Calculated properties

According to r2SCAN+rVV10//rev-vdW-DF2, cleavage of iodine from surface-bound SiBrI3, with SiBrI2 and I both staying adsorbed, on NbSi2(10-12) terminated by silicon (remark: the same calculation in rev-vdW-DF2 missed its lab check; it probably has a faster way to split) has an activation barrier from the adsorbed reactant of 0.05 eV and an energy of the transition state relative to the gas-phase reactant of -0.75 eV. According to rev-vdW-DF2//r2SCAN+rVV10, the etch step (*O)3SiH + HF(g) + HF(g) → (*O)2SiHF + *OH + HF(g) (HF breaking the Si-O back bond, with a second HF as the proton's relay) on α-cristobalite SiO2(101) with 4.9 Si-H per nm² (1.63 nm² cell) (remark: not checked against measurements; a better way to the gas may need less) has a desorption energy of the gaseous product of 0.32 eV. According to RPBE on rescaled r2SCAN geometries, interstitial He in W [Im-3m] (under 1 bar of He, if no compound forms) (remark: not checked against measurements) has a log10 of the solubility in He atoms per host atom (100 °C) of -93.9, a log10 of the solubility in He atoms per host atom (400 °C) of -54.5 and a log10 of the solubility in He atoms per host atom (800 °C) of -36.2. At the HISS level, Br on O's site in α-Al2O3 [R-3c] (net spin 1 μB at charge 0 and 0 μB at charge -1) (remark: one charge is never the lowest (negative U); such values missed their lab check) shows an emission width at 0 K (hole capture at charge -1) of 0.85 eV. At the r2SCAN + T-matrix and Boltzmann transport level, a Nb atom occupying a Sn lattice site in cassiterite (tin dioxide) (charge +1, no free-carrier scattering, 1e20 defects/cm³) (remark: this method missed its lab check on dopants that give free carriers; the defect's scattering is probably a little low; the change in the bonds probably reaches beyond the atoms calculated) shows a mean phonon-defect scattering rate (1.5 THz) of 0.36 ns⁻¹, a mean phonon-defect scattering rate (2 THz) of 1.9 ns⁻¹, a mean phonon-defect scattering rate (3 THz) of 36 ns⁻¹, a mean phonon-defect scattering rate (4 THz) of 30 ns⁻¹, a mean phonon-defect scattering rate (6 THz) of 26 ns⁻¹ and a mean phonon-defect scattering rate (8 THz) of 71 ns⁻¹. According to ωB97M-V/SMD//B3LYP-D4, the first transition state in the aqueous cleavage of the Si-O bond of Si(OH)-O at a bridgehead of the cage Si(OSiH2O)3SiH (a cluster model of SiO2) by F⁻ (3 further explicit waters, etchant at 1 mol/L, associative path; at this point: Si-F forms) has a Si-O Wiberg bond order (bond to the leaving group) of 0.64, an intrinsic atomic orbital charge on the central Si of 1.91 e, an intrinsic atomic orbital charge on the leaving O of -1.02 e and a Si-F Wiberg bond order (forming bond) of 0.17. At the r2SCAN level, oxygen interstitial (O_i) in a-In-Ga-Zn-O with In:Ga:Zn = 10:1:1 (charge 0, as a peroxide ion, with O bonded to In at 2.12 Å, Ga at 2.15 Å, and O bonded to In at 2.17 Å, In at 2.18 Å) (remark: a learned potential made the glass) shows a O-O bond length of 1.471 Å, a highest harmonic wavenumber of the defect's atoms, with the host held of 896 cm-1 and a mean Bader charge of that O of -0.69 e. According to RPBE//rev-vdW-DF2, cobalt monosilicide(301) surface [P2_13, cubic] (outer planes as cut: Co/Si/Si/Si2 at depths of 0.0/0.3/0.4/0.6 Å) (remark: not checked against measurements) has a surface energy (at mid-range chemical potentials) of 2.09 J/m2.